Computed values

At the ωB97M-V//ωB97X-D3(BJ) level, the reactant complex of the gas-phase protolysis Pt(MeCp)(CH3)F2 + HF → Pt(MeCp)F3 + CH4 (singlet) (remark: not checked against measurements) shows a H(298 K) − ΣH(free reactants, 298 K) of -67.0 kJ/mol.